| Crystal | Symmetry | Case | Method | Average nearest-neighbor distance ⟨d$_{NN}$⟩ [Å] | Geometric slab thickness excluding atomic radii [Å] | Closest atom–atom distance [Å] |
|---|---|---|---|---|---|---|
| (100) germanium diselenide surface | Fdd2 | film thickness 12.7 Å | DFT-PBE | 2.374 | 11.62 | 2.282 |